CsTlTiF₆ (P312), on the lattice of CsTlZrF6 by DFT-HSE06 => calculated smallest direct gap 5.699 eV
scheelite-type BaWO4 (I41/a) by DD-r2SCANH => calculated band gap 8.01 eV
KAuTe₂ (P4/mbm), on the lattice of KAuSe2 by M08-SO => calculated band gap 2.24 eV
CaZn₇O₈ (P3m1), +2.25% biaxial strain in the (10-10) plane, other dimensions held by DFT-r2SCAN => lowest optical phonon at the zone centre (negative if imaginary) 88.92 cm⁻¹, mean electronic relative permittivity 4.219, long-wavelength refractive index (mean over directions) 2.054
Ag₂TeBr₆ (R3̄) by HSE06+D3 => lattice constant a 7.085 Å, lattice constant c 18.86 Å, density 4.999 g/cm³, mean distance to the nearest neighbour 2.732 Å, mean distance from Ag to its 6 nearest neighbours 2.917 Å
Ge7C (Amm2), +1.6% biaxial strain in the (001) plane by DFT-HSE06 => calculated band gap 0.00 eV
NbCoNiAl (F-43m), at 3 GPa by DFT-HSE06 (remark: doubtful; without LO-TO splitting) => highest zone-center phonon 312 cm⁻¹
Cs3RbPb4Br12 (Pm) by DFT-r2SCAN => mean electronic relative permittivity 3.649, long-wavelength refractive index (mean over directions) 1.910
Ca₂N₂S (C2/c), +1.6% uniaxial strain along [010] by DFT (LDA) => lowest optical phonon at the zone centre (negative if imaginary) 100.7 cm⁻¹
ZnAgCu (I4mm) by DFT-r2SCAN => phonon-limited resistivity at 300 K 4.8 μΩ cm
LaMgAsO (P4/nmm) by rMGGAC => electron effective mass 0.44 electron masses
InB₃P₂Sb₂ (P4̄m2) by DFT-HSE06 (remark: without LO-TO splitting) => highest zone-center phonon 659 cm⁻¹